hydrogen interstitial (H_i) in amorphous Sn-Zn oxide with Sn:Zn = 1:1, sample average, E_F set to the CBM, μ = ½E(H2) by HISS (remark: a learned potential made the glass; not checked against measurements) -> E_f at the most stable site (q = +1) -0.94 eV, E_form at the most stable site (q = -1, hydride only for q = -1) 0.47 eV
B segregated to the coincidence interface between Mo(110) and TiN(001), A = 0.84 nm² per solute, coincidence lattice of 12:10 surface meshes, azimuthal rotation 26.2°, TiN strained by -1.9% and -4.1% by DFT (r2SCAN) (remark: not checked against measurements; an idealized interface, with no sites tried inside the TiN; the fracture surfaces are metastable) -> ΔE_FS of an interstitial solute, bulk Mo site to TiN fracture surface (negative if bound) 0.04 eV
GeSe2 glass, reaction Ge-Se + H2S → Ge-SH + H-Se of one molecule with one Ge-Se bond, lowest value found among bonds of this type by PBE0-D3(BJ) on r2SCAN+rVV10 geometries (remark: the same calculation in r2SCAN+rVV10 missed its lab check on reaction energies; a learned potential made the glass) -> ΔE_rxn (vs. free molecule + empty glass, negative = favourable) -0.27 eV
loss of one Cl atom from adsorbed MoCl2 to the surface, forming MoCl* and Cl*, on Si-terminated Mo5Si3(110) by rev-vdW-DF2 (remark: this method puts whole depositions too far uphill) -> reaction energy at infinite separation of the adsorbed species 0.26 eV
thermal ALD of Pt on Pt(111) from Pt(acac)2, then Al(CH3)3, doses: 10 Pa for 2 s then 100 Pa for 10 s, with 5 s purges, acac: acetylacetonate by a mean-field microkinetic model on optB88-vdW//rev-vdW-DF2 (worse than guessing on published processes) (remark: this model missed its lab check; the model has no sink for the precursor's carbon, so any that stays limits growth; saturation is unsure, as dense layers rebuild the surface; no growth of Pt, with solid C favoured; that may be false, as this functional puts deposition too far uphill) -> net Pt growth per cycle at 100 °C 0.00 atoms/nm²
germanium dangling bond back-bonded to three germanium atoms near the interface of GeO2 with Ge(001), 1.5 Å into the Ge from interface 2, total charge 0, reaction: Ge• + H2O → Ge-OH + H by hybrid DFT (HSE06) (remark: one path at one site in one model; more than one step, with one saddle converged; not checked against measurements) -> forward energy barrier 1.70 eV
alpha-Al2O3, complex formed by a zinc substitutional on aluminum and interstitial hydrogen (Zn_Al–H_i), charge +2, spin 1, about C1 symmetry, nucleus: Al with 6 O at 1.82 to 2.00 Å, 3.25 Å from the atom with the most spin by r2SCAN on HSE06 geometries -> aluminum-27 nuclear quadrupole coupling eQV_zz/h -2.35 MHz, N↑ − N↓ in the atom's Voronoi cell -0.008 electrons
amorphous In-Ga-O with In:Ga = 1:2, O atom (bonded to 3 Ga; 2.78 Å from the defect) at an O vacancy (charge +2; the missing O was bonded to 3 Ga; nearest metals Ga at 2.0 Å, Ga at 2.1 Å, Ga at 2.2 Å, In at 3.2 Å and Ga at 3.7 Å) by DFT (r2SCAN) (remark: such values missed their lab check; a learned potential made the glass; includes a lasting rearrangement of the glass) -> nuclear quadrupole coupling constant C_Q of ¹⁷O 6.76 MHz, EFG asymmetry parameter η 0.05